Simulation summary

Mg2SnSiN4 in I-42m, -4.5% uniaxial strain along [100] / PET-OMat-S+D3(BJ) (machine-learned potential) / atomic volume 12.0 Å³/atom
BeTe in R-3m / PBEsol+D3(BJ) / atomic volume 21.2 Å³/atom
Tl2TeS4 in I4/m / r2SCAN / highest zone-center phonon frequency of the computed cell 317.7 cm^-1
Y6In2GaP3 in C2/m / BLYP / density of states N(E) averaged over approximately E_F ± 0.4 eV 0.525 states/eV per atom
BaAgSn in C2 / PBEsol / atomic volume 28.6 Å³/atom
NbW2S4 in C2/m / WC / density of states N(E) averaged over approximately E_F ± 0.2 eV 0.480 states/eV per atom
ordered Sn0.5Ge0.5Se0.5Te0.5 in R3m / BEEF-vdW / harmonic average of the effective mass of holes over crystal directions 0.272 m_e / isotropic shear modulus μ (Hill approximation) 16.55 GPa / Young's modulus (Voigt–Reuss–Hill average) 40.97 GPa / c11 67.85 GPa / c12 18.72 GPa
HfRhPdCu in Pmmm / r2SCAN / density ρ 12.62 g/cm³ / mean nearest-neighbor separation 2.680 Å / unit-cell edge length a 3.650 Å / b-axis length 3.925 Å / lattice parameter c 4.147 Å / average nearest-neighbor distance at the 12-coordinate Hf site 2.766 Å